Simulation summary

Mn7OsIr2Ga2 (space group I-4m2) was studied in r2SCAN with spin-orbit coupling in second variation, where its orbital magnetic moment of the most magnetic atom (r2SCAN) equals 0.025 μB.
Mn3Fe2Ir2Ga (space group P-4m2) was studied in r2SCAN with spin-orbit coupling in second variation, where its orbital magnetic moment of the most magnetic atom (r2SCAN) equals 0.032 μB.
Within r2SCAN with spin-orbit coupling in second variation, FeGe (iron germanide) (space group P4/mmm) is found to have an orbital magnetic moment of the most magnetic atom (r2SCAN) of 0.062 μB.
Within r2SCAN with spin-orbit coupling in second variation, Fe8NiPt7 (space group P4/mmm) is found to have an orbital magnetic moment of the most magnetic atom (r2SCAN) of 0.059 μB.